DFT results

gaseous Ta(OH)⁺, quartet, cation of: hydroxotantalum | ωB97X-D3(BJ) (remark: a ground state's spin is unsure) | harmonic vibrational wavenumber (mode 1 of 4, in increasing order) 390 1/cm | harmonic vibrational wavenumber (mode 2 of 4, in increasing order) 396 1/cm | harmonic vibrational wavenumber (mode 3 of 4, in increasing order) 881 1/cm | harmonic vibrational wavenumber (mode 4 of 4, in increasing order) 3868 1/cm
gaseous MoO2Cl, name: chlorodioxomolybdenum | ωB97X-D3(BJ) | harmonic vibrational wavenumber (mode 1 of 6, in increasing order) 115 1/cm | harmonic vibrational wavenumber (mode 2 of 6, in increasing order) 170 1/cm | harmonic vibrational wavenumber (mode 3 of 6, in increasing order) 325 1/cm | harmonic vibrational wavenumber (mode 4 of 6, in increasing order) 458 1/cm | harmonic vibrational wavenumber (mode 5 of 6, in increasing order) 1034 1/cm | harmonic vibrational wavenumber (mode 6 of 6, in increasing order) 1088 1/cm
amorphous SiO₂ with 4.1 OH/nm², band of the O-H stretch of hydrogen-bonded OH bonded to Si (the lower in wavenumber of 2 such; one mode per cell) at the reacting site before the step O-SiHCl2* + H2O → O-SiHCl(OH)* + HCl (earlier: SiHCl3 binds at O-H and loses Cl as HCl), slab model with a cell area of 1.5 nm² | rev-vdW-DF2 (remark: such values missed their lab check in r2SCAN+rVV10; one small patch, and a learned potential made the glass) | wave number (harmonic) 3272 1/cm
(0001) face of beta-Si₃N₄ carrying 6.0 NH₂ sites and 6.0 NH sites per nm², band of the N-H stretch of hydrogen-bonded NH2 bonded to two Si (2 modes per cell) at the reacting site after the step N-MoF5* + N2H4 → N-MoF4(NHNH2)* + HF (earlier: MoF6 binds at N-H and loses F as HF; one surface proton had also moved), slab model with a cell area of 1.5 nm² | rev-vdW-DF2 (remark: such values missed their lab check in r2SCAN+rVV10; the product may have lower forms) | mean harmonic wavenumber weighted by IR intensity 2930 1/cm
monoclinic HfO₂, N interstitial complexed with the N interstitial, charge +2, at a 3-fold site of O, C1 symmetry, local vibrational mode: the 2nd highest of 4 | HSE06 at r2SCAN's lattice (remark: its lab check passed, but had no case like this) | wave number within the harmonic approximation 1300 1/cm
otherwise hydrogen-terminated Si(110) surface, band of the antisymmetric deformation of SiH3 bonded to Ge (4 modes per cell) at the reacting site after the step Si2H6(g) → SiH3* + SiH3* (at two bonded surface atoms (bare Ge and bare Ge)), slab model with a cell area of 1.3 nm² | r2SCAN+rVV10 (remark: the product may have lower forms) | mean harmonic wavenumber weighted by IR intensity 935 1/cm | harmonic vibrational frequency upon H-to-D isotopic substitution 670 1/cm
otherwise hydrogen-terminated Ge(110) surface, band of the Si-H stretch of SiH2 bonded to C and Ge (2 modes per cell) at the reacting site after the step SiH3CH3(g) → SiH2CH3* + H* (at two bonded surface atoms (bare Ge and bare Ge)), slab model with a cell area of 1.4 nm² | r2SCAN+rVV10 (remark: the product may have lower forms) | mean harmonic wavenumber weighted by IR intensity 2190 1/cm | ν_anh (Morse estimate) 2113 1/cm | harmonic vibrational frequency upon H-to-D isotopic substitution 1572 1/cm
wurtzite AlN [P63mc], interstitial H next to interstitial H, charge 0, C3v symmetry, local vibrational mode: the 3rd highest of 3, mainly a rattling of the whole H2 molecule | HSE06 at r2SCAN's lattice | wave number within the harmonic approximation 973 1/cm
hexagonal GaN, H interstitial complexed with a Ca-for-Ga substitution, charge 0, Cs symmetry, local vibrational mode: the 2nd highest of 4, a bend or wag of H across its bond to N | r2SCAN meta-GGA | wave number within the harmonic approximation 1078 1/cm | wavenumber ν̃ in the harmonic approximation for ²H on the defect's H site 782 1/cm
bare Ru(0001), band of the skeletal bend at N bonded to two C and two Ru (mixed with the antisymmetric Ru-N stretch of N bonded to two C and two Ru; skeletal bend at Ru bonded to N and 9 Ru; the 2nd highest in wavenumber of 3 such; one mode per cell) at the reacting site before the step NMe2* + H* → HNMe2 (earlier: HNMe2 dissociates at a bond to H), 1.0 nm² cell | r2SCAN+rVV10 (remark: such values missed their lab check in r2SCAN+rVV10) | wave number (harmonic) 429 1/cm | harmonic vibrational frequency upon H-to-D isotopic substitution 388 1/cm
diamond (C), O interstitial, charge 0, C2 symmetry, local vibrational mode: the highest of 2 found about its light atoms, an asymmetric C-O-C stretch | PBEsol at r2SCAN's lattice | wave number within the harmonic approximation 1904 1/cm
hydroxylated α-Al2O3(0001), with 15.3 bridging OH per nm², band of the O-H stretch of OH bonded to two Al (the lower in wavenumber of 2 such; one mode per cell) at the reacting site after the step O-H* + O-HfCl3* → (O)2HfCl2* + HCl (earlier: HfCl4 binds at O-H and loses Cl as HCl), 1.4 nm² cell | DFT (PBEsol) (remark: such values missed their lab check in r2SCAN+rVV10; the product may have lower forms) | wave number (harmonic) 3662 1/cm
4H-SiC [P63mc], P on Si's site next to interstitial C, 4H polytype, charge 0, Cs symmetry, local vibrational mode: the highest of 4, mainly a stretch of C-C | PBEsol at r2SCAN's lattice | wave number within the harmonic approximation 1451 1/cm
gaseous CoClBr⁻, triplet, anion of: bromochlorocobalt | ωB97X-D3(BJ) | harmonic vibrational wavenumber (mode 1 of 4, in increasing order) 90 1/cm | harmonic vibrational wavenumber (mode 2 of 4, in increasing order) 90 1/cm | harmonic vibrational wavenumber (mode 3 of 4, in increasing order) 219 1/cm | harmonic vibrational wavenumber (mode 4 of 4, in increasing order) 371 1/cm
tetragonal rutile SnO₂, H interstitial complexed with an In-for-Sn substitution, charge 0, C1 symmetry, local vibrational mode: the highest of 3, mainly a stretch of O-H | r2SCAN meta-GGA | wave number within the harmonic approximation 3426 1/cm | wavenumber ν̃ in the harmonic approximation for ²H on the defect's H site 2493 1/cm | harmonic frequency ω with an O atom 0.98 Å away from the defect's H labeled as ¹⁸O instead of ¹⁶O 3415 1/cm
HfZrO₄ [Pc], O self-interstitial complexed with the H interstitial, polar orthorhombic phase, Hf and Zr in alternate (001) planes, charge -1, at a 3-fold site of O, C1 symmetry, local vibrational mode: the 2nd highest of 3 found about its light atoms, a bend or wag of H across its bond to O | HSE06 at r2SCAN's lattice (remark: further local modes may be missing) | wave number within the harmonic approximation 1101 1/cm
hafnon (HfSiO₄), H interstitial, charge -1, C2h symmetry, local vibrational mode: the 2nd highest of 2, a bend or wag of H across its bonds to Si and Si | PBEsol at r2SCAN's lattice | wave number within the harmonic approximation 1365 1/cm
gaseous RhClBr2⁻, quartet, anion of: dibromochlororhodium | ωB97X-D3(BJ) (remark: a ground state's spin is unsure) | harmonic vibrational wavenumber (mode 1 of 6, in increasing order) 51 1/cm | harmonic vibrational wavenumber (mode 2 of 6, in increasing order) 65 1/cm | harmonic vibrational wavenumber (mode 3 of 6, in increasing order) 70 1/cm | harmonic vibrational wavenumber (mode 4 of 6, in increasing order) 205 1/cm | harmonic vibrational wavenumber (mode 5 of 6, in increasing order) 243 1/cm | harmonic vibrational wavenumber (mode 6 of 6, in increasing order) 317 1/cm
hydroxylated bixbyite In2O3(111), with 3.4 bridging OH per nm², band of the Hf-O stretch of OH bonded to Hf and In (mixed with the In-O stretch of OH bonded to Hf and In; skeletal bend at In bonded to six O; one mode per cell) at the reacting site after the step O-H* + HfCl4 → O-HfCl3* + HCl, 1.8 nm² cell | DFT (PBEsol) (remark: such values missed their lab check in r2SCAN+rVV10; the product may have lower forms) | wave number (harmonic) 427 1/cm
gaseous NH2F, name: fluoroamine | ωB97X-D3(BJ) | harmonic vibrational wavenumber (mode 1 of 6, in increasing order) 998 1/cm | harmonic vibrational wavenumber (mode 2 of 6, in increasing order) 1256 1/cm | harmonic vibrational wavenumber (mode 3 of 6, in increasing order) 1359 1/cm | harmonic vibrational wavenumber (mode 4 of 6, in increasing order) 1640 1/cm | harmonic vibrational wavenumber (mode 5 of 6, in increasing order) 3450 1/cm | harmonic vibrational wavenumber (mode 6 of 6, in increasing order) 3544 1/cm
amorphous InGaZnO₄ with 6.9 OH/nm², band of the bend of OH bonded to Ga and In (the 2nd highest in wavenumber of 3 such; one mode per cell), slab model with a cell area of 1.2 nm² | rev-vdW-DF2 (remark: such values missed their lab check in r2SCAN+rVV10; one small patch, and a learned potential made the glass) | wave number (harmonic) 919 1/cm